r2SCAN run on TaPd3/Si(111) interface finished: interface energy E_int = -0.06 J/m2
r2SCAN run on a-Al2O3–TaY interface (remark: a learned potential made the glass; this method failed a lab check: effective work function on HfO₂) finished: effective work function = 3.447 eV